Computed values

Formula & Case & Method & Remark & Energy of the heaped or upright form less the flat-lying form [eV] \\
\hline
Cu_5 cluster on TiN(111) with NH at 100% of the next-layer N sites & not reacted with the substrate & RPBE & the same calculation in r2SCAN+rVV10 missed its lab check; a lower flat form between the capping groups may have been missed; an idealized termination & -0.64 \\